r2SCAN ΔSCF on r2SCAN+rVV10 geometries run on F-terminated m-HfO2(-111) (18.3 F nm⁻²), surface Hf atom (bonded to 3 O and 4 F, and to O of the adsorbate; 2.2 Å below the adsorbate-free surface's top heavy atom) beside intact adsorbed dicobalt hexacarbonyl tert-butylacetylene, adsorbed at a surface density of 0.76 × 10¹⁴ per cm² (remark: its lab check passed, but had no case like this; the surface is metastable, as it has a lower form; its calibration, in a metal, may not carry over; a bond of the surface opens; less sure, as electrons probably drifted into a level that the hole pulls down; less sure for a transition metal in a compound) finished: binding energy Eb of the hafnium 4f7/2 level with respect to the vacuum level of the surface without adsorbates (calibrated to one measured line) = 24.67 eV